Calculated properties

Q: What does r2SCAN+rVV10 with HSE06 band edges give for the F_{Te} defect in Ga2Te3 (space group Cc, #9) (Wyck. 4a, frac. coords. 0.13 0.42 0.36)?
A: The transition level (+1/-1) above E_v is 0.57 eV and the transition level (+1/-1) below E_c is 0.78 eV.